formula  symmetry  system  theory  theoretical energy gap [eV]  experimental value
γ-TeO2  P212121  (100) surface, 8.6 Å film  HISS  4.32  bulk TeO2 (α, P41212): optical gap = 3.75 eV
Ba3Se2Po  P-3m1  (10-10) surface, 12.3 Å film  HISS+SOC  1.80  -